Computed values

Q: What does PBEsol give for the PdPtSc2 (110) surface [#225] (thickness t = 6.9 Å)?
A: The electronic DOS in a window of about ±0.2 eV centered on the Fermi energy is 0.726 states/eV per atom.

Task: estimate the r²SCAN result for CGeV2 [#160].
Answer: electronic DOS in a window of about ±0.2 eV centered on the Fermi energy 0.644 states/eV per atom and average electron speed at the Fermi level 2.954 10⁵ m/s

Q: What does PBEsol give for a (001)-oriented film of Ga2Ti (~12 Å thick, outermost Ga replaced by Al)?
A: The electronic DOS in a window of about ±0.2 eV centered on the Fermi energy is 0.421 states/eV per atom.

Q: What does HSE06 give for the (110) surface of Zr2RuPd [P4/mmm] (4.6 Å film)?
A: The electronic DOS in a window of about ±0.2 eV centered on the Fermi energy is 0.563 states/eV per atom.

Q: What does HSE06 give for a (110) film of Hf3MoRu2 (about 11 Å thick, with Fe for the outermost Ru)?
A: The electronic DOS in a window of about ±0.2 eV centered on the Fermi energy is 0.416 states/eV per atom, the spin polarization ratio near the Fermi energy is -10.62 % and the maximum atom-resolved spin moment is 2.755 μB.

Q: What does HSE06 give for the Ag6Cu (11-20) surface [#166] (thickness t = 4.3 Å) (remark: doubtful)?
A: The electronic DOS in a window of about ±0.2 eV centered on the Fermi energy is 0.335 states/eV per atom.

Q: What does HSE06 give for the HfP2Sc (11-20) surface [#166] (thickness t = 12.9 Å)?
A: The electronic DOS in a window of about ±0.2 eV centered on the Fermi energy is 0.346 states/eV per atom.

Task: estimate the PBEsol result for the Pd2Pt3Zn4 (0001) surface [#164] (thickness t = 8.0 Å) (remark: doubtful).
Answer: electronic DOS in a window of about ±0.2 eV centered on the Fermi energy 0.285 states/eV per atom

Task: estimate the r²SCAN result for the (10-11) surface of Y4Rh2Au [R-3m] (8.2 Å film).
Answer: electronic DOS in a window of about ±0.2 eV centered on the Fermi energy 0.903 states/eV per atom

Q: What does r²SCAN give for the AlHf8 (001) surface [#139] (thickness t = 8.5 Å)?
A: The electronic DOS in a window of about ±0.2 eV centered on the Fermi energy is 1.041 states/eV per atom.

Q: What does GAM give for the Au3GaSn (010) surface [#11] (thickness t = 8.4 Å)?
A: The electronic DOS in a window of about ±0.2 eV centered on the Fermi energy is 0.379 states/eV per atom.

Task: estimate the PBEsol result for the AlCo2U2 (100) surface [#127] (thickness t = 10.5 Å).
Answer: electronic DOS in a window of about ±0.2 eV centered on the Fermi energy 1.851 states/eV per atom, spin polarization ratio near the Fermi energy 39.95 % and maximum atom-resolved spin moment 1.897 μB

Task: estimate the mTASK result for the CoPt3 (110) surface [#123] (thickness t = 7.7 Å) (remark: doubtful).
Answer: electronic DOS in a window of about ±0.2 eV centered on the Fermi energy 0.811 states/eV per atom

Q: What does HSE06 give for TiNi4Al5 [P4/mmm]?
A: The electronic DOS in a window of about ±0.2 eV centered on the Fermi energy is 0.356 states/eV per atom.

Task: estimate the HSE06 result for the Pd5Zn (10-10) surface [#189] (thickness t = 4.1 Å).
Answer: electronic DOS in a window of about ±0.2 eV centered on the Fermi energy 0.903 states/eV per atom

Task: estimate the r²SCAN result for the Cr4Mo3 (110) surface [#139] (thickness t = 6.3 Å).
Answer: electronic DOS in a window of about ±0.2 eV centered on the Fermi energy 0.899 states/eV per atom